When ordered YSc0.5Al0.5N2 in Pmmm is calculated with EV93, the harmonic mean of the directional hole effective masses is 0.341 m_e.

We ran GGA-PBEsol on In3PAs2 in I-4m2 and found that its formation energy from the elements is -0.19 eV atom⁻¹.

We ran r²SCAN+D3(BJ) on BiS2 in C2/m (+0.8% [001] uniaxial strain) and found that its atomic volume is 24.1 Å³ per atom.

When C6H14N4O6 in P21/c (biaxially strained by +4.5% in the (100) plane) is calculated with DFT-LDA (remark: doubtful), the electron effective mass m* is 8.91 m_e.

When BaIrSiO6 in P312 (+4.5% shear strain between [0001] and [11-20]) is calculated with HSE (remark: doubtful), the calculated electronic band gap is 0.94 eV.

We ran GW (G0W0 from PBE) on ZnSe in P63mc (on the lattice of ZnS) and found that its calculated direct gap E_g,dir is 2.971 eV. When unstrained ZnSe (F-43m) is measured, the band gap is 2.8 eV (bulk).

We ran r²SCAN on GaBSb2 in P-4m2 and found that its formation energy from the elements is 0.20 eV atom⁻¹.

When ordered Hg0.75Zn0.25S0.5Se0.5 in P3m1 (+1% [1-100] uniaxial strain) is calculated with r²SCAN, the atomic volume is 26.2 Å³ per atom.

When Ni3PdAu4Bi8 in P-3m1 is calculated with PET-OMat-S (machine-learned potential), the formation energy from the elements is -0.09 eV atom⁻¹.

When CN6O in Pnma (biaxially strained by +1.5% in the (001) plane) is calculated with DFT-LDA (remark: doubtful), the harmonic mean of the directional hole effective masses is 3.275 m_e.

We ran MS2 on TaNbS in P4mm and found that its density of states within about 0.2 eV of the Fermi energy is 0.565 states/eV per atom.

We ran r²SCAN on Zn2CdS3 in Cmc21 and found that its formation energy from the elements is -0.94 eV atom⁻¹.

When GePtS2Te2 in P-3m1 (lattice parameters set to GeSnS2Te2 values) is calculated with rev-vdW-DF2, the density of states within about 0.2 eV of the Fermi energy is 0.389 states/eV per atom.

We ran HSE on Y2NiZnO6 in R-3 (lattice parameters set to Y2PdZnO6 values) and found that its calculated electronic band gap is 2.46 eV.

When ordered Cd0.6Mg0.4Te in R3m (biaxially strained by +0.8% in the (0001) plane) is calculated with PET-OMAD-S (machine-learned potential), the E(ε) − E(0) is 0.866 meV atom⁻¹ and the mean biaxial stress (tension positive) is 0.509 GPa.

When Ti2NbAl in P4/mmm (on the lattice of Ti2MoAl) is calculated with MACE-MPA-0 (machine-learned potential), the elastic stiffness c44 is 82.59 GPa, the ν_H is 0.389, the longitudinal sound speed in the polycrystalline material is 6.005 km/s, the polycrystalline shear wave velocity is 2.558 km/s and the Debye temperature from elastic constants is 339.4 K.